Relaxed structures from a DFT study of the recoil ejection of HF from the surface of a rearranged form of amorphous HfO2 with F, then modified (added HF: 5.0 per nm²)

They can include metastable forms, forms that only their symmetry keeps from distorting, and reference structures, such as a clean host or a free molecule. Many lattices were held, and may come from another functional. Learned potentials proposed many of the starting structures, and made any amorphous part.

A slab (14 F, 12 H, 28 Hf and 55 O atoms), relaxed in r2SCAN with the first 49 atoms held:
109
Lattice="11.0452 0 0 -0.3012 10.8186 0 0 0 27" pbc="T T F"
H 3.936 6.808 2
O 4.147 7.473 2.655
H 0.503 1.544 3.021
H 2.618 3.776 3.006
O 1.034 0.885 3.479
O 1.971 3.436 3.627
H 6.892 8.544 3.691
O 1.544 9.102 3.869
O 9.528 8.735 4.066
Hf 3.057 7.979 4.209
H 4.377 10.627 4.22
O 2.018 6.307 4.3
O 4.565 9.685 4.311
O 6.901 8.257 4.61
Hf -0.088 9.996 4.559
O 10.165 4.413 4.75
Hf 2.333 1.742 4.914
O 4.261 1.958 4.916
Hf 1.026 4.792 4.981
H 6.879 6.044 4.958
O 9.872 0.572 5.287
O 6.962 5.309 5.578
O 7.571 2.533 5.751
Hf 8.725 8.243 5.782
O 1.72 0.124 5.932
Hf 5.617 9.168 6.042
O 1.548 3.061 6.13
Hf 8.717 4.309 6.109
O 3.958 7.954 6.117
Hf 5.618 2.347 6.356
O 9.403 6.454 6.389
O 10.53 9.066 6.431
O 5.564 0.263 6.567
Hf 8.797 1.012 6.78
O 7.66 9.826 6.836
O 0.983 5.385 6.872
O 5.046 4.194 6.951
O 6.887 7.56 6.973
O 9.74 2.813 7.215
Hf 6.206 5.764 7.69
O 1.466 8.172 7.661
Hf 0.733 10.249 7.7
Hf -0.152 6.857 7.828
Hf 0.517 3.438 7.92
O 7.726 4.499 7.956
O 4.279 2.079 8.061
O 6.846 1.814 8.203
Hf 3.387 7.977 8.179
O 5.192 9.052 8.168
O 9.987 0.17 8.207
O 1.003 1.479 8.318
O 4.174 6.159 8.332
O 2.772 10.157 8.575
Hf 5.274 0.328 8.66
Hf 3.974 3.921 8.742
O 10.388 5.109 8.738
O 9.422 8.095 8.787
Hf 7.358 8.702 8.797
O 2.066 4.02 9.141
O 6.781 6.857 9.419
Hf 7.496 3.161 9.589
O 5.771 4.426 9.575
O 6.712 10.458 9.625
O 0.435 9.871 9.714
Hf 10.733 1.03 9.93
O 8.834 1.784 10.147
O -0.017 3.092 10.141
O 0.477 6.953 10.151
O 3.135 8.206 10.36
O 4.406 0.32 10.46
H 5.602 4.77 10.488
O 3.889 2.982 10.632
O 8.262 4.767 10.687
Hf 10.294 5.049 10.747
Hf 10.069 8.569 10.706
Hf 2.276 10.27 10.672
H 3.995 8.046 10.81
O 7.959 8.602 10.861
O 1.531 1.178 10.988
O 6.456 2.071 10.985
F 3.363 5.68 11.012
Hf 1.927 3.19 11.087
Hf 7.859 0.418 11.321
Hf 7.488 6.625 11.332
O 9.518 10.513 11.261
O 9.5 6.779 11.629
Hf 1.836 6.773 11.743
O 1.026 4.875 11.753
F 5.559 7.63 11.769
O 1.002 8.897 11.926
Hf 4.714 1.665 12.008
F 5.927 5.24 11.963
F 6.23 0.078 12.508
F 9.81 3.622 12.536
F 3.381 0.023 12.564
H 9.23 2.776 12.664
F 8.559 1.648 12.826
F 2.885 2.574 12.803
F 3.372 7.672 12.892
H 0.986 9.002 12.891
F 7.173 6.788 13.377
F 0.93 6.86 13.438
Hf 5.005 6.514 13.47
F 5.439 2.501 13.632
F 3.535 5.279 13.59
H 5.626 3.94 14.356
O 5.803 4.863 14.682
H 6.716 4.914 14.992
F 5.111 7.562 15.028
